A surface Mo atom (bonded to H and 10 Mo; level with the adsorbate-free surface's top heavy atom; one of 3 alike) beside adsorbed atomic H on bare Mo(110) (coverage 0.89 per nm²) was studied in r2SCAN on r2SCAN+rVV10 geometries, where its ground-state partial charge on Mo from Bader analysis equals 0.09 e, its QTAIM charge of Mo in the presence of the core hole, including the hole's charge equals -0.34 e and its range of initial-state Mo 3d5/2 core-level shifts among like atoms (max − min) equals 0.05 eV.